DFT results

orthorhombic ruthenium diboride, neutral Vac_B defect, 24-atom supercell, Ru-rich conditions by SevenNet-0 (machine-learned potential) => E_form 0.63 eV
ordered Zn0.5Cd0.5Al2O4 (F-43m), neutral Vac_Al defect, 28-atom supercell, referenced to the pure elements by LDA (remark: doubtful: it includes the strain energy of another functional's geometry) => E_form 12.15 eV
RhPtO4 (Cmmm), neutral Vac_Rh defect, 24-atom supercell, referenced to the pure elements by LDA (remark: doubtful: it includes the strain energy of another functional's geometry) => E_form 5.05 eV
ordered Sn0.5Ge0.5O2 (P2_1/c), neutral Vac_O defect (next to 1 Ge and 2 Sn), 24-atom supercell, referenced to the pure elements by LDA (remark: doubtful: it includes the strain energy of another functional's geometry) => E_form 4.05 eV
HfMoAs2 (Imm2), neutral O_i defect, 36-atom supercell, referenced to the pure elements by PBEsol => E_form -2.27 eV
zinc-blende gallium phosphide (F-43m), neutral Vac_Ga defect, 32-atom supercell, Ga-rich conditions by r2SCAN+D3(BJ) (remark: doubtful: it includes the strain energy of another functional's geometry) => E_form 4.84 eV
tungsten disulfide, neutral Vac_W defect in a sheet, 36-atom supercell, W-rich conditions by revPBE (remark: doubtful: it includes the strain energy of another functional's geometry) => E_form 6.42 eV
ordered In0.25Al0.75Sb (Pmm2), neutral Vac_Sb defect (next to 4 Al), 32-atom supercell, referenced to the pure elements by PBE (remark: doubtful) => E_form 3.60 eV